DFT results

With r2SCAN, we obtain for a (010)-oriented ordered W0.75Mo0.25Si2 surface (Cmmm) (11.8 Å thick layer) a density of states N(E) averaged over approximately EF ± 0.2 eV of 0.314 states/eV per atom.
With r2SCAN+rVV10, we obtain for a 2D form of VSnS3Se (P2_1/m) (layer count 1) a density of states N(E) averaged over approximately EF ± 0.2 eV of 0.423 states/eV per atom, a spin polarization near the Fermi level of 62.65 % and a maximum site-projected spin moment of 1.233 μB.
Calculations on a (11-20)-oriented ordered Ge0.5Si2.5C surface (R3m) (4.9 Å thick layer) with PBEsol yield a density of states N(E) averaged over approximately EF ± 0.2 eV of 0.279 states/eV per atom.
Calculations on Ti2VC3 (Immm) with PBE yield a density of states N(E) averaged over approximately EF ± 0.2 eV of 0.331 states/eV per atom.
Calculations on a (100)-oriented TiMo3CN surface (Imm2) (4.3 Å thick layer) with LDA yield a density of states N(E) averaged over approximately EF ± 0.2 eV of 0.722 states/eV per atom.
With r2SCAN, we obtain for the (100) surface of CeAsS (P4/nmm) (3.9 Å film) a density of states N(E) averaged over approximately EF ± 0.2 eV of 0.455 states/eV per atom, a spin polarization near the Fermi level of 83.28 % and a maximum site-projected spin moment of 0.862 μB.
With RPBE, we obtain for the (100) surface of C49 TiSi2 (Cmcm) (7.1 Å film) a density of states N(E) averaged over approximately EF ± 0.2 eV of 0.637 states/eV per atom.
Calculations on the (010) surface of AuCuSn2 (Imm2) (5.2 Å film) with PBEsol yield a density of states N(E) averaged over approximately EF ± 0.2 eV of 0.658 states/eV per atom.
With PBE+D3(BJ), we obtain for a sheet of LuLaTe6 (Amm2) (1 layer) a density of states N(E) averaged over approximately EF ± 0.2 eV of 0.235 states/eV per atom.
With PBE, we obtain for MoPt2-type VNi2 a density of states N(E) averaged over approximately EF ± 0.2 eV of 0.846 states/eV per atom and a Fermi velocity averaged over the Fermi surface of 3.528 10⁵ m/s.
Calculations on a (010)-oriented Ta3CN2 surface (Amm2) (4.6 Å thick layer) with PBEsol yield a density of states N(E) averaged over approximately EF ± 0.2 eV of 0.993 states/eV per atom.
Calculations on a (110)-oriented rock-salt titanium mononitride surface (Fm-3m) (7.5 Å thick layer) with PBE yield a density of states N(E) averaged over approximately EF ± 0.2 eV of 0.522 states/eV per atom.
Calculations on Ni2Cu3Al5 (Cm) with r2SCAN yield a density of states N(E) averaged over approximately EF ± 0.2 eV of 0.274 states/eV per atom.
Calculations on a (010)-oriented CoPtGeSi surface (Pmc2_1) (6.0 Å thick layer) with r2SCAN yield a density of states N(E) averaged over approximately EF ± 0.2 eV of 0.535 states/eV per atom.
Calculations on ordered Zr0.5Ti0.5Si2 (Amm2) with PBE yield a density of states N(E) averaged over approximately EF ± 0.2 eV of 0.225 states/eV per atom.
With r2SCAN+rVV10, we obtain for ordered CuSe0.5Te0.5 (Pmm2) a density of states N(E) averaged over approximately EF ± 0.2 eV of 0.420 states/eV per atom and a Fermi velocity averaged over the Fermi surface of 5.541 10⁵ m/s.